When O4Sr5 (I4/m) is calculated with DFT-r2SCAN, the shear modulus μ is 44 GPa and the Young modulus is 109 GPa.

We ran DFT-r2SCAN on La12Ni23PdRh36 (P-6m2) and found that its shear modulus μ is 72 GPa and its Young modulus is 191 GPa.

We ran DFT-r2SCAN on Ga3GeTi12 (P-6m2) and found that its shear modulus μ is 58 GPa and its Young modulus is 150 GPa.

When In2Se5 (Cc) is calculated with r²SCAN+rVV10, the shear modulus μ is 10 GPa and the Young modulus is 26 GPa.

When N4TaY3 (Cmmm) is calculated with DFT-r2SCAN, the shear modulus μ is 151 GPa and the Young modulus is 366 GPa.

When Ge5Ir3Pr2 (Ibam) is calculated with DFT-r2SCAN, the shear modulus μ is 66 GPa and the Young modulus is 173 GPa.

When N5TiZr4 (I4/m) is calculated with DFT-r2SCAN, the shear modulus μ is 159 GPa and the Young modulus is 396 GPa.

When Al2CoO4 spinel is calculated with r²SCAN+U, the shear modulus μ is 100 GPa and the Young modulus is 260 GPa. As measured, it has a Young's modulus of 285 GPa (ceramic, 298 K, extrapolated to zero porosity).

We ran DFT-PBEsol on NdIr2 (Fd-3m) and found that its shear modulus μ is 87 GPa and its Young modulus is 229 GPa.

When MgPd3 (I4/mmm) is calculated with DFT-r2SCAN, the shear modulus μ is 47 GPa and the Young modulus is 126 GPa.

We ran DFT-r2SCAN on PtScY2 (Pnma) and found that its shear modulus μ is 22 GPa and its Young modulus is 59 GPa.

We ran DFT-r2SCAN on Pd6AuZn (C2/m) and found that its shear modulus μ is 45 GPa and its Young modulus is 124 GPa.

We ran DFT-r2SCAN on B10FeTh2 (Pbam) and found that its shear modulus μ is 173 GPa and its Young modulus is 409 GPa.

We ran r²SCAN+U on BaCaF7Mo (P2_1/c) and found that its shear modulus μ is 20 GPa and its Young modulus is 53 GPa.

When Ag4Sn4Sr3 (Immm) is calculated with DFT-r2SCAN, the shear modulus μ is 18 GPa and the Young modulus is 49 GPa.

We ran DFT-r2SCAN on Li2O4Te (P4_122) and found that its shear modulus μ is 46 GPa and its Young modulus is 115 GPa.

We ran DFT-r2SCAN on Ca3Mo2O7 (Cmc2_1) and found that its shear modulus μ is 67 GPa and its Young modulus is 177 GPa.

We ran r²SCAN+rVV10 on Bi2CeO4Se (P4/mmm) and found that its shear modulus μ is 34 GPa and its Young modulus is 92 GPa.

When BeGeLu (P-6m2) is calculated with r²SCAN+rVV10, the shear modulus μ is 92 GPa and the Young modulus is 212 GPa.

When chalcopyrite AlLiTe2 is calculated with r²SCAN+rVV10, the shear modulus μ is 14.3 GPa and the Young modulus is 37.3 GPa.

When Mg5Rh3 (I4/mmm) is calculated with r²SCAN+rVV10, the shear modulus μ is 52 GPa and the Young modulus is 133 GPa.

When Cu4Li5P6 (Immm) is calculated with DFT-r2SCAN, the shear modulus μ is 44 GPa and the Young modulus is 110 GPa.

When AlInTe3 (Cc) is calculated with DFT-r2SCAN, the shear modulus μ is 14 GPa and the Young modulus is 36 GPa.

We ran r²SCAN+rVV10 on YMgZn17 (R3m) and found that its shear modulus μ is 49 GPa and its Young modulus is 124 GPa.